[r²SCAN-L] MoPdGe2Si2 (R-3m): density of states within about 0.2 eV of the Fermi level = 0.540 states/eV per atom
[DFT-r2SCAN] Au5Zn4Pb (P4/mmm): density of states within about 0.2 eV of the Fermi level = 0.264 states/eV per atom
[DFT-PBEsol] intermetallic Hf2MoPb (P4/mmm): density of states within about 0.2 eV of the Fermi level = 0.502 states/eV per atom, mean Fermi velocity = 4.299 10⁵ m/s, shear modulus (Hill average) = 43.71 GPa, Young's modulus (Hill average) = 117.7 GPa, elastic constant C11 = 209.0 GPa, elastic constant C12 = 115.1 GPa
[BEEF-vdW] LuSe (P63/mmc): density of states within about 0.2 eV of the Fermi level = 0.303 states/eV per atom
[MVS] CrS (chromous sulfide) (P63/mmc) (remark: not the ground state): density of states within about 0.2 eV of the Fermi level = 0.525 states/eV per atom, mean Fermi velocity = 4.266 10⁵ m/s, spin polarisation near the Fermi level = 31.07 %, largest spin moment on one atom = 3.211 μB [measured: CrS (C2/c): ordered moment 3.4 μB (for Cr, 77 K)]
[OFR2] intermetallic Sc4FeAl3 (P4/mmm), (001) plane strained biaxially by +1.6%: density of states within about 0.2 eV of the Fermi level = 0.344 states/eV per atom, mean in-plane stress, positive in tension = 1.675 GPa
[vdW-DF2] PtSn4-type IrSn4: density of states within about 0.2 eV of the Fermi level = 0.390 states/eV per atom
[DFT-PBEsol] Tm3PbB (thulium lead boride) (Pm-3m): density of states within about 0.2 eV of the Fermi level = 4.993 states/eV per atom, spin polarisation near the Fermi level = -84.63 %, largest spin moment on one atom = 1.450 μB
[rev-vdW-DF2] HfZrMoSe6 (hafnium zirconium molybdenum selenide) (P312): density of states within about 0.2 eV of the Fermi level = 0.576 states/eV per atom, spin polarisation near the Fermi level = 21.05 %, largest spin moment on one atom = 0.934 μB
[r²SCAN+D3(BJ)] TaTi2Se4Te2 (P3m1), (0001) plane strained biaxially by -2% (remark: doubtful: the average over energy may be far from the value at the Fermi level itself, and can even change the other way): density of states within about 0.2 eV of the Fermi level = 0.707 states/eV per atom
[DFT-r2SCAN] GdAgAl4Ge2 (gadolinium silver aluminum germanide) (R-3m): density of states within about 0.2 eV of the Fermi level = 0.193 states/eV per atom, spin polarisation near the Fermi level = 6.87 %, largest spin moment on one atom = 7.141 μB
[BEEF-vdW] CrFe2Co (I-4m2), on the lattice of CrFe2Rh (remark: doubtful): density of states within about 0.2 eV of the Fermi level = 1.066 states/eV per atom, mean Fermi velocity = 2.350 10⁵ m/s, spin polarisation near the Fermi level = -60.98 %, largest spin moment on one atom = 2.657 μB
[DFT (LDA)] intermetallic MnCu4Al5 (P4/mmm), lattice fixed to that of MnCu4Zn5: density of states within about 0.2 eV of the Fermi level = 0.426 states/eV per atom, largest spin moment on one atom = 1.841 μB
[DFT-PBEsol] intermetallic Ta3W3Ti2 (Immm): density of states within about 0.2 eV of the Fermi level = 1.081 states/eV per atom, shear modulus (Hill average) = 69.76 GPa, Young's modulus (Hill average) = 188.6 GPa, Poisson's ratio (Hill average) = 0.352, longitudinal speed of sound in a polycrystal = 4.514 km/s, transverse speed of sound in a polycrystal = 2.157 km/s
[N12] intermetallic TaW2Ga (Ama2), lattice fixed to that of TaW2Sn: density of states within about 0.2 eV of the Fermi level = 0.452 states/eV per atom
[DFT-PBEsol] SrAg2Hg6 (Immm), on the lattice of SrMg2Hg6: density of states within about 0.2 eV of the Fermi level = 0.379 states/eV per atom
[rev-vdW-DF2] Nb3Te2 (niobium telluride) (I4/mmm), [110] axis strained uniaxially by +1.5%: density of states within about 0.2 eV of the Fermi level = 0.521 states/eV per atom, energy relative to the unstrained cell = 2.856 meV/atom, uniaxial stress, positive in tension = 2.780 GPa
[r²SCAN+SOC] CsCl-type cobalt monosilicide (Pm-3m), (001) plane strained biaxially by -1.5%: density of states within about 0.2 eV of the Fermi level = 0.473 states/eV per atom, largest spin moment on one atom = 0.888 μB, largest orbital moment on one atom, in size = 0.015 μB
[DFT-PBEsol] Hf4MgN2Te (P-6m2): density of states within about 0.2 eV of the Fermi level = 0.469 states/eV per atom
[DFT-PBEsol] HfTaC2 (R-3m), -3% biaxial strain in the (10-10) plane: density of states within about 0.2 eV of the Fermi level = 0.261 states/eV per atom, mean Fermi velocity = 7.501 10⁵ m/s, energy relative to the unstrained cell = 44.70 meV/atom, mean in-plane stress, positive in tension = -21.57 GPa
[DFT-r2SCAN] Sn2SiC (R3m) (remark: doubtful): density of states within about 0.2 eV of the Fermi level = 0.301 states/eV per atom
[optB88-vdW] intermetallic Pt2Ga (P63/mmc): density of states within about 0.2 eV of the Fermi level = 0.287 states/eV per atom
[DFT-r2SCAN] In2Se (diindium selenide) (P63/mmc): density of states within about 0.2 eV of the Fermi level = 0.321 states/eV per atom
[DFT-PBEsol] GdPdSn (P-62m): density of states within about 0.2 eV of the Fermi level = 0.349 states/eV per atom, spin polarisation near the Fermi level = -3.34 %, shear modulus (Hill average) = 46.62 GPa, Young's modulus (Hill average) = 121.4 GPa, elastic constant C11 = 162.7 GPa, elastic constant C12 = 63.73 GPa
[optB88-vdW] PdTa2Te5Se (Cm): density of states within about 0.2 eV of the Fermi level = 0.219 states/eV per atom
[rVV10] CrAg5 (Cmmm): density of states within about 0.2 eV of the Fermi level = 0.362 states/eV per atom, spin polarisation near the Fermi level = -11.97 %, largest spin moment on one atom = 3.814 μB
[EV93] intermetallic RaCr2Bi2 (I4/mmm): density of states within about 0.2 eV of the Fermi level = 0.571 states/eV per atom, largest spin moment on one atom = 3.565 μB
[AM05] Ti3SiB (Cmcm): density of states within about 0.2 eV of the Fermi level = 0.737 states/eV per atom
[DFT-PBEsol] HfAuSiAs (P4/nmm): density of states within about 0.2 eV of the Fermi level = 0.207 states/eV per atom
[DFT-PBEsol] PbCrF6 (I4/m): density of states within about 0.2 eV of the Fermi level = 0.963 states/eV per atom, spin polarisation near the Fermi level = 100 %, largest spin moment on one atom = 1.700 μB
[DFT-r2SCAN] Hf2Ir2Co2InSn (P-4m2): density of states within about 0.2 eV of the Fermi level = 0.249 states/eV per atom, spin polarisation near the Fermi level = 96.02 %, largest spin moment on one atom = 1.534 μB
[WC] intermetallic Nb5Mo (P-3m1): density of states within about 0.2 eV of the Fermi level = 1.255 states/eV per atom